{"formula": "Hf5ZrN3", "sg": "C2/m", "case": "neutral N vacancy", "xc": "r²SCAN", "ΔM_tot per vacancy [μB]": 0.00}
{"formula": "monoclinic TaNaN2", "sg": "P2/c, no. 13", "case": "neutral N vacancy (V_N)", "xc": "r²SCAN", "ΔM_tot per vacancy [μB]": 0.00}
{"formula": "trigonal BiGeTe3", "sg": "P-31m, no. 162", "case": "neutral Te vacancy (V_Te)", "xc": "r²SCAN", "ΔM_tot per vacancy [μB]": 0.00}
{"formula": "monoclinic Au2BaSb2", "sg": "P2_1/m, no. 11", "case": "neutral Au vacancy (V_Au)", "xc": "r²SCAN", "ΔM_tot per vacancy [μB]": 0.00}
{"formula": "monoclinic ZnAg2SiO4", "sg": "Pc, no. 7", "case": "neutral Zn vacancy (V_Zn)", "xc": "r²SCAN", "ΔM_tot per vacancy [μB]": 0.00}
{"formula": "rhombohedral TiY4N4", "sg": "R-3m, no. 166", "case": "neutral N vacancy (V_N)", "xc": "r²SCAN", "ΔM_tot per vacancy [μB]": 0.00}
{"formula": "Li2SnN2", "sg": "I-42d", "case": "neutral N vacancy", "xc": "r²SCAN", "ΔM_tot per vacancy [μB]": 1}
{"formula": "orthorhombic BeGeN2", "sg": "Pna2_1, no. 33", "case": "neutral Be vacancy (V_Be)", "xc": "r²SCAN", "ΔM_tot per vacancy [μB]": 2}
{"formula": "rhombohedral IrNiMg2O6", "sg": "R3, no. 146", "case": "neutral O vacancy (V_O)", "xc": "r²SCAN", "ΔM_tot per vacancy [μB]": -2}
{"formula": "LiSc2GaO", "sg": "P4/mmm", "case": "neutral O vacancy", "xc": "r²SCAN", "ΔM_tot per vacancy [μB]": 0.00}
{"formula": "cubic AuHf3N", "sg": "Pm-3m, no. 221", "case": "neutral N vacancy (V_N)", "xc": "r²SCAN+rVV10", "ΔM_tot per vacancy [μB]": 0.00}
{"formula": "MnVO4", "sg": "Imma", "case": "neutral Mn vacancy", "xc": "r²SCAN+U", "ΔM_tot per vacancy [μB]": 1}